Computed values

Calculations on the Ba–vacancy complex (Ba_Hf–Va_O) in monoclinic hafnium(IV) oxide (charge +1, spin 1/2, on the O site with 3 Hf at a mean 2.08 Å, about C1 symmetry, nucleus: Hf with 7 O at 2.05 to 2.26 Å, 2.25 Å from the atom with the most spin) with DFT-HSE06 (remark: this charge is never the stable one) yield a Voronoi spin population of the atom of -0.007 electrons, a net p-electron spin within the atom's projector augmented-wave sphere of -0.001 electrons and a d-projected spin magnetization within the atom's PAW sphere of -0.007 electrons.
With DD-PBE0 on HSE06 geometries, we obtain for a Ru interstitial in 4H-carborundum (space group P6_3mc) (4H polytype, charge -1, spin 1/2, about C1 symmetry, nucleus: Si with 3 C at 1.85 to 1.96 Å and 1 Ru at 2.16 Å, 2.16 Å from the atom with the most spin) a Voronoi spin population of the atom of 0.031 electrons.
Calculations on O-site Se in monoclinic zirconium(IV) oxide (charge -1, spin 1/2, on the O site with 3 Zr at a mean 2.09 Å, about C1 symmetry, nucleus: Zr with 6 O at 2.14 to 2.27 Å and 1 Se at 2.49 Å, with the most spin) with DFT-HSE06 yield a Voronoi spin population of the atom of 0.387 electrons, a s-orbital spin population in the atom's PAW sphere of 0.028 electrons and a d-projected spin magnetization within the atom's PAW sphere of 0.284 electrons.
Calculations on the Au–Fe complex (Au_Si–Fe_i) in elemental silicon (Si) (charge -1, spin 2, about Cs symmetry, nucleus: Au with 4 Si at 2.32 to 2.44 Å and 1 Fe at 2.53 Å, part of the defect, 2.53 Å from the atom with the most spin) with DFT-HSE06 (remark: the ground state is unsure) yield a Voronoi spin population of the atom of 0.117 electrons, a net p-electron spin within the atom's projector augmented-wave sphere of 0.048 electrons and a d-projected spin magnetization within the atom's PAW sphere of 0.022 electrons.
Calculations on the N–Si complex (N_As–Si_Ga) in gallium monoarsenide (GaAs) (charge 0, spin 1/2, about Cs symmetry, nucleus: Ga with 1 N at 2.14 Å and 3 As at 2.49 to 2.52 Å, 3.3 Å from the atom with the most spin) with r²SCAN on HSE06 geometries (remark: this charge is never the stable one; probably depends on the cell's size) yield a Voronoi spin population of the atom of 0.033 electrons.
With DFT-HSE06, we obtain for the Zr–H complex (Zr_Al–H_i) in aluminium nitride (AlN) (charge -1, spin 1/2, about Cs symmetry, nucleus: Al with 4 N at 1.83 to 1.91 Å, 5.31 Å from the atom with the most spin) a Voronoi spin population of the atom of 0.005 electrons, a s-orbital spin population in the atom's PAW sphere of 0.002 electrons and a net p-electron spin within the atom's projector augmented-wave sphere of 0.002 electrons.
With DFT-HSE06, we obtain for the vacancy–H complex (Va_Y–H_i) in cubic yttrium sesquioxide (charge -1, spin 1/2, on the Y site with 6 O at a mean 2.28 Å, about C1 symmetry, nucleus: Y with 6 O at 2.21 to 2.35 Å, 2.34 Å from the atom with the most spin) (remark: this charge is never the stable one) a Voronoi spin population of the atom of -0.007 electrons, a s-orbital spin population in the atom's PAW sphere of -0.001 electrons, a net p-electron spin within the atom's projector augmented-wave sphere of -0.005 electrons and a d-projected spin magnetization within the atom's PAW sphere of -0.009 electrons.
With PBEsol on HSE06 geometries, we obtain for P on Si's site next to Ti on Si's site in beta-Si3N4 (space group P63/m) (charge -2, spin 1/2, about C1 symmetry, nucleus: Ti with 4 N at 1.93 to 1.99 Å, part of the defect and with the most spin) a Voronoi spin population of the atom of 0.733 electrons.